DFT results

Ga2Ni5Pt in #139
functional: r2SCAN
density of electronic states g(E) within roughly 0.4 eV on either side of the Fermi level: 0.626 states/eV per atom
spin polarisation near the Fermi level: -52.73 %
max. atomic spin moment m_s: 0.471 μ_B

Cu4O3 in #141, Ge atom occupying an O lattice site (site 2 of 2), 8.33% Ge
functional: HSE06
density of electronic states g(E) within roughly 0.4 eV on either side of the Fermi level: 0.002 states/eV per atom
net spin magnetization integrated over the cell: 6 μ_B
max. atomic spin moment m_s: 0.727 μ_B

AlFe4Si3 in #123, neutral Al vacancy, 32-atom cell
functional: r²SCAN+rVV10
density of electronic states g(E) within roughly 0.4 eV on either side of the Fermi level: 0.663 states/eV per atom

Al3Hf3IrSi2 in #157
functional: LDA
density of electronic states g(E) within roughly 0.4 eV on either side of the Fermi level: 0.580 states/eV per atom

O6SrTa3 in #160
functional: BLYP
density of electronic states g(E) within roughly 0.4 eV on either side of the Fermi level: 0.417 states/eV per atom

MgAg2Sn in P4/mmm, neutral Sn-on-Ag antisite, 32-atom cell
functional: r²SCAN+SOC
density of electronic states g(E) within roughly 0.4 eV on either side of the Fermi level: 0.305 states/eV per atom

LaMgSn in #139
functional: MS-B86bl
remark: doubtful: the average over energy may be far from the value at the Fermi level itself, and can even change the other way
density of electronic states g(E) within roughly 0.4 eV on either side of the Fermi level: 0.499 states/eV per atom

InIr2O6 in #162, neutral N interstitial defect, 27-atom cell
functional: r2SCAN
density of electronic states g(E) within roughly 0.4 eV on either side of the Fermi level: 0.430 states/eV per atom
spin polarisation near the Fermi level: -35.73 %
net spin magnetization integrated over the cell: 5.962 μ_B
max. atomic spin moment m_s: 0.738 μ_B

TaVGe in Pnma, Zr substituting for V, 12.5% Zr
functional: mBEEF
density of electronic states g(E) within roughly 0.4 eV on either side of the Fermi level: 0.416 states/eV per atom

Ag7Cu in #139, neutral O interstitial defect, 32-atom cell
functional: r2SCAN
density of electronic states g(E) within roughly 0.4 eV on either side of the Fermi level: 0.264 states/eV per atom

As3NbP3Ta5 in #156, neutral O interstitial defect, 36-atom cell
functional: r2SCAN
density of electronic states g(E) within roughly 0.4 eV on either side of the Fermi level: 0.159 states/eV per atom

CaN4Sr in #5, Ba atom occupying a Ca lattice site, 11.1% Ba
functional: WC
density of electronic states g(E) within roughly 0.4 eV on either side of the Fermi level: 0.459 states/eV per atom

LiPoSSe in #22
functional: r2SCAN
density of electronic states g(E) within roughly 0.4 eV on either side of the Fermi level: 0.213 states/eV per atom

AuIn2 in Fm-3m, Ag substituting for In, 12.5% Ag
functional: r2SCAN
density of electronic states g(E) within roughly 0.4 eV on either side of the Fermi level: 0.357 states/eV per atom

BrS11Sn6Te4Zr2 in #8
functional: r2SCAN
density of electronic states g(E) within roughly 0.4 eV on either side of the Fermi level: 0.227 states/eV per atom

MnRh2Sc in #225, Co atom occupying a Rh lattice site, 1 in 16
functional: PBEsol
density of electronic states g(E) within roughly 0.4 eV on either side of the Fermi level: 0.467 states/eV per atom
spin polarisation near the Fermi level: 40.55 %
net spin magnetization integrated over the cell: 34.52 μ_B
max. atomic spin moment m_s: 3.643 μ_B